1. amorphous Al2O3 film surface with an areal OH density of 7.2/nm², dicarbonyl(methylcyclopentadienyl)(nitrosyl)molybdenum adsorbed on a full inhibitor layer of acetylacetone (enol) (bound by Hacac + OH* → C5H7O2* + H2O; 3.6 per nm²), surface cell area 1.11 nm²: r2SCAN+rVV10 (remark: not checked against measurements; one patch of a glass that a learned potential made; the slab has a lower form) adsorption energy of the intact molecule, negative when bound -0.64 eV
2. bare W(110) slab, methoxo(methyl)bis(methylcyclopentadienyl)hafnium adsorbed on a full inhibitor layer of 3-hexyne (bound by hexyne → C6H9* + ½ H2; 3.4 per nm²), surface cell area 1.48 nm²: optB88-vdW//r2SCAN+rVV10 (remark: not checked against measurements) adsorption energy of the intact molecule, negative when bound -0.92 eV
3. bare Cu(111) slab, pentakis(dimethylamido)tantalum adsorbed on a full inhibitor layer of acetylacetone (enol) (bound by Hacac → C5H7O2* + ½ H2; 2.7 per nm²), less one molecule per cell,, surface cell area 1.48 nm²: r2SCAN+rVV10 (remark: not checked against measurements) adsorption energy of the intact molecule, negative when bound -1.05 eV
4. bare Mo(110) slab, triethylaluminium adsorbed on a full inhibitor layer of (dimethylamino)trimethylsilane (bound by SiMe3(NMe2) → SiC5H14N* + ½ H2; 2.0 per nm²), less one molecule per cell,, surface cell area 1.54 nm²: optB88-vdW//r2SCAN+rVV10 (remark: not checked against measurements) adsorption energy of the intact molecule, negative when bound -2.31 eV
5. amorphous InGaZnO4 with 6.9 OH per nm², bis(ethylcyclopentadienyl)ruthenium adsorbed, 1.16 nm² cell: optB88-vdW//r2SCAN+rVV10 (remark: not checked against measurements; crowded by its periodic images; one patch of a glass that a learned potential made; the slab has a lower form) adsorption energy of the intact molecule, negative when bound -1.41 eV
6. Si(100)-2×1:H, with a single H on every dimer atom, butylphosphonic acid adsorbed, surface cell area 1.18 nm²: rev-vdW-DF2//r2SCAN+rVV10 (remark: not checked against measurements) adsorption energy of the intact molecule, negative when bound -0.65 eV
7. bare Ru(0001) slab, (cyclopentadienyl)trimethoxohafnium adsorbed on a full inhibitor layer of (dimethylamino)trimethylsilane (bound by SiMe3(NMe2) → SiC5H14N* + ½ H2; 1.9 per nm²), surface cell area 1.57 nm²: r2SCAN+rVV10 (remark: not checked against measurements) adsorption energy of the intact molecule, negative when bound -0.39 eV
8. amorphous SiO2 film surface with an areal OH density of 4.1/nm², bis(tert-butylimido)bis(dimethylamido)molybdenum adsorbed on a full inhibitor layer of trimethoxy(propyl)silane (bound by Si(nPr)(OMe)3 + H* → SiC5H13O2* + CH4O; 2.8 per nm²), surface cell area 1.45 nm²: ωB97M-V//r2SCAN+rVV10 (remark: not checked against measurements; one patch of a glass that a learned potential made; the slab has a lower form) adsorption energy of the intact molecule, negative when bound -0.96 eV
9. bare TiN(100), benzenethiol adsorbed, 1.16 nm² cell: optB88-vdW//r2SCAN+rVV10 (remark: not checked against measurements) adsorption energy of the intact molecule, negative when bound -1.18 eV
10. amorphous HfO2 with 6.7 OH per nm², HfCl4 adsorbed on a full inhibitor layer of iodoethane (bound by EtI → C2H5* + I*; 1.7 per nm²), less one molecule per cell,, 1.19 nm² cell: HSE06-D3(BJ)//r2SCAN+rVV10 (remark: not checked against measurements; includes a rearrangement of the surface; one patch of a glass that a learned potential made) adsorption energy of the intact molecule, negative when bound -2.72 eV
11. Cu2O(100) with 5.6 bridging OH per nm² (a model of copper's native oxide), HfCl4 adsorbed on a full inhibitor layer of ethanol (bound by EtOH + OH* → C2H5O* + H2O; 5.6 per nm²), 1.43 nm² cell: rev-vdW-DF2//r2SCAN+rVV10 (remark: not checked against measurements) adsorption energy of the intact molecule, negative when bound -0.30 eV
12. wurtzite CoO(0001) with 5.7 bridging OH per nm² (a model of native cobalt oxide), tetrakis(dimethylamido)hafnium adsorbed on a full inhibitor layer of butanethiol (bound by BuSH + OH* → C4H9S* + H2O; 5.7 per nm²), surface cell area 1.40 nm²: r2SCAN+rVV10 (remark: not checked against measurements) adsorption energy of the intact molecule, negative when bound -0.56 eV